First-principles data

We ran HSE06 fit to orders, Monte Carlo on Cs2NiO2 [I4/mmm] (transition: Néel) and found that its antiferromagnetic ordering temperature T_N by HSE06 total-energy mapping is 2 K.
We ran HSE06 fit to orders, Monte Carlo on BaNiF4 [Cmc21] (transition: Néel) and found that its antiferromagnetic ordering temperature T_N by HSE06 total-energy mapping is 42 K. Experimentally, it has a Néel temperature of 70 K (BaMnF4 type, antiferromagnetic order below this temperature, magnetic susceptibility).
We ran HSE06 fit to orders, Monte Carlo on MgFe2PdO6 [R3] (transition: Néel) and found that its antiferromagnetic ordering temperature T_N by HSE06 total-energy mapping is 106 K.